DFT results

1. BiCuLi2S4 (I-42m, no. 121): PET-MAD-S 1.6 (machine-learned potential) volume 21.5 Å³/atom
2. α-Ti (P63/mmc): PET-OMAD-S (machine-learned potential) bulk modulus 109 GPa; vs observed: bulk modulus = 110 GPa (commercial purity)
3. MoW2Nb3 (P2/m, no. 10): r2SCAN+SOC volume 16.8 Å³/atom
4. Na2In2OSe3 (C2): DFT-HSE06 volume 26.0 Å³/atom
5. MgLaNO (Pmc21): DFT-HSE06 theoretical smallest direct gap 2.168 eV, shear modulus (Hill average) 30.14 GPa, Young's modulus (Hill average) 81.61 GPa, Poisson's ratio (Hill average) 0.354, longitudinal speed of sound in a polycrystal 5.213 km/s, transverse speed of sound in a polycrystal 2.480 km/s
6. Ta2ZrC3 (Immm, no. 71): DFT-PBEsol density of states within about 0.2 eV of the Fermi level 0.289 states/eV per atom
7. Ag2CuAl (P4mm): PET-MAD-S 1.6 (machine-learned potential) (remark: doubtful: it relaxed to a cell whose proportions differ from the given one's by over 8%) bulk modulus 98 GPa
8. Pd2SrRaO6 (P3m1, no. 156): DFT-r2SCAN static dielectric constant 15.3
9. HfAg2MgTe4 (I-42m, no. 121): DFT-r2SCAN density 5.758 g/cm³, mean distance to the nearest neighbour 2.766 Å, lattice constant a 6.460 Å, lattice constant c 12.84 Å, mean distance from Ag to its 4 nearest neighbours 2.805 Å
10. SnInRh (Ima2, no. 46): optB88-vdW (remark: doubtful: it includes the strain energy of another functional's geometry) formation energy -0.32 eV/atom
11. In3AlP3Sb (R3m), on the lattice of In3AlAs3Sb: DFT-HSE06 theoretical band gap 0.00 eV
12. HfSiO4 (I41/amd), -1.5% biaxial strain in the (001) plane: DFT-PBEsol energy relative to the unstrained cell 6.383 meV/atom, mean in-plane stress, positive in tension -6.497 GPa